DFT results

Within PET-MAD (on structures that it relaxed, not DFT), NdNiSn2 (131) (Cmcm) is found to have a MLIP activation barrier Ea for H2 dissociation from the gas phase at MLIP-optimized geometries of 0.00 eV and a dissociation barrier of adsorbed H2 (MLIP, on MLIP-relaxed structures) of 0.19 eV. Within PET-MAD (on structures that it relaxed, not DFT), Ni2Pd2Bi3Sb (001) (Pmm2) is found to have a MLIP activation barrier Ea for H2 dissociation from the gas phase at MLIP-optimized geometries of 0.00 eV. PdCuZn2 (110) (Fm-3m) was studied in PET-MAD (on structures that it relaxed, not DFT), where its MLIP activation barrier Ea for H2 dissociation from the gas phase at MLIP-optimized geometries equals 0.40 eV. Within PET-MAD (on structures that it relaxed, not DFT), the (121) surface of Y3Cu4Si4 (Immm) is found to have a MLIP activation barrier Ea for H2 dissociation from the gas phase at MLIP-optimized geometries of 0.22 eV and a dissociation barrier of adsorbed H2 (MLIP, on MLIP-relaxed structures) of 0.35 eV.